Within r2SCAN+rVV10, (CH3NH3)2KRuBr6 (P-3m1, no. 164) is found to have an electron effective mass in the ab plane of 2.9 mₑ.
WCsOBr4 (C2, no. 5) was studied in r2SCAN+U+rVV10, where its b-axis electron effective mass equals 1.1 mₑ.
Within r2SCAN+U, V3PaO6 (R3, no. 146) is found to have an electron effective mass in the ab plane of 10 mₑ and an electron effective mass along [001] of 1.3 mₑ.
Within r2SCAN+rVV10, NpSc2K2S6 (C2/m, no. 12) is found to have an electron effective mass along [100] of 2.5 mₑ and a b-axis electron effective mass of 3.6 mₑ.
Within r2SCAN, Na3NpO4 (Fmmm) is found to have an electron effective mass along [001] of 5.0 mₑ and an electron effective mass along [100] of 19 mₑ.
Cs2O2 (cesium peroxide) (Immm, no. 71) was studied in r2SCAN+rVV10, where its electron effective mass along [001] equals 0.55 mₑ, its electron effective mass along [100] equals 0.56 mₑ and its b-axis electron effective mass equals 0.70 mₑ.
Within r2SCAN+rVV10, AlTe (aluminum monotelluride) (C2/m, no. 12) is found to have an electron effective mass m_e* at 3° to [10−1] of 0.43 mₑ, a b-axis electron effective mass of 0.59 mₑ and a m_e* at 25° from the ab-plane normal of 1.1 mₑ.
Ce2CsCl6 (P-31m, no. 162) was studied in r2SCAN+U, where its electron effective mass in the ab plane equals 5.9 mₑ.
CaZnCoF6 (P-31c) was studied in r2SCAN+U, where its electron effective mass in the ab plane equals 44 mₑ.
Within r2SCAN+U, MnPb2Rb3F9 (P-3m1, no. 164) is found to have an electron effective mass in the ab plane of 1.0 mₑ and an electron effective mass along [001] of 0.95 mₑ.
Within r2SCAN+rVV10, PbKCsCl6 (P312, no. 149) is found to have an electron effective mass in the ab plane of 2.6 mₑ and an electron effective mass along [001] of 1.9 mₑ.
Within r2SCAN, RuRb4O4 (C2/m, no. 12) is found to have a m_e* (5° from [100]) of 12 mₑ and a b-axis electron effective mass of 18 mₑ.
NaPO3 (P-1) was studied in r2SCAN, where its electron effective mass along [100] equals 0.50 mₑ, its electron effective mass m_e* at 11° to [01−1] equals 0.54 mₑ and its electron effective mass m_e* at 11° to [011] equals 0.58 mₑ.
RuAg2BaF8 (P2/m, no. 10) was studied in r2SCAN, where its electron effective mass along [001] equals 26 mₑ.
Within r2SCAN, MgThSe3 (Cmcm) is found to have an electron effective mass along [001] of 1.0 mₑ, an electron effective mass along [100] of 1.0 mₑ and a b-axis electron effective mass of 1.8 mₑ.
ScPbCsF6 (P312, no. 149) was studied in r2SCAN, where its electron effective mass in the ab plane equals 3.3 mₑ and its electron effective mass along [001] equals 0.87 mₑ.